Simulation summary

Ir2SbAsSe2 [P21] by hybrid DFT (HSE06) (remark: doubtful: it includes the strain energy of another functional's geometry) -> energy of mixing from IrSbSe and IrAsSe in the P213 structure 30.84 meV/atom